Computed values

Task: estimate the r2SCAN-L result for In2AuPt11Sc2 [I4/mmm, no. 139].
Answer: theoretical band gap 0.0 eV

Task: estimate the DFT (PBEsol) result for PbTi3 [I4/mmm, no. 139].
Answer: theoretical band gap 0.0 eV